compound & case & method & remark & minimum bond distance r$_{min}$(Zn–O) [Å] & longest Zn-O bond distance [Å] & Zn–C bond length to the adsorbate [Å] \\
\hline
bare amorphous InGaZnO4 & surface Zn atom (bonded to 3 O, and to C of the adsorbate; 1.5 Å below the adsorbate-free surface's top heavy atom) beside intact adsorbed MgCp2, coverage 0.86 per nm² & r²SCAN+rVV10 & one small patch, and a learned potential made the glass; partly dissociated, with a bond stretched by over 18%; at best metastable, as a reacted form is lower & 1.95 & 2.07 & 2.15 \\